Simulation summary

Formula & Symmetry & Theory & 3d-projected electron count per Cu site in the occupied bands & Occupied Cu 3d band center relative to the Fermi level [eV] & 3p-projected electron count per Si site in the occupied bands & Occupied Si 3p band center relative to the Fermi level [eV] \\
\hline
Ca4Cu4Si3 & Cmcm & r²SCAN & 9.8 & -3.67 & 4.0 & -2.69 \\